With DFT-r2SCAN, we obtain for N on O's site next to N on O's site in monoclinic HfO2 (space group P21/c) (on the O site with 3 Hf neighbours at a mean 2.08 Å and the O site with 3 Hf neighbours at a mean 2.08 Å, net spin 1 μB at charge +3 and 2 μB at charge +2, in a metastable form at charge +2) (remark: it has rearranged away from the named sites; this method missed its lab check) a (3+/2+) charge transition level above the VBM of 1.57 eV and a (3+/2+) charge transition level below the CBM of 3.02 eV.